Cu2La2O5 [Pbam], Ca(La), 1 out of 8 by hybrid DFT (HSE06) -> DOS within ~0.4 eV of EF 0.163 states/eV per atom
Hf3S3Se2Te, two-dimensional (2D) nanosheet by DFT (r2SCAN) -> theoretical widest DOS gap near the Fermi level EF 0.470 eV, theoretical HOMO-LUMO gap 0.470 eV
Br3CaIn, (010)-cut slab, thickness ~14 Å, Li replacing the outermost In atoms by HISS+SOC -> electron affinity (EA) 2.48 eV
Zn6S5Se [C222], neutral Zn interstitial, 24-atom cell, from the pure elements by DFT (r2SCAN) -> formation energy 3.61 eV
La2Sn2O7 [Fd-3m], H substituting for O (next to 4 La), 1 in 28 by DFT-PBEsol (remark: doubtful) -> net magnetic moment of the simulation cell (spin only) 0.213 μ_B, largest local magnetic moment (spin contribution) 0.012 μ_B
Ta3VMn4Co8 [Pm-3m] by DFT (r2SCAN) -> formation energy -0.28 eV atom⁻¹
Al2In3Sb5 [I-4m2] by DFT (r2SCAN) -> formation energy -0.24 eV atom⁻¹
CuRhSnTi [F-43m], Hf(Ti), 1 out of 8 by TM (remark: doubtful: it includes the strain energy of another functional's geometry) -> substitutional energy -0.15 eV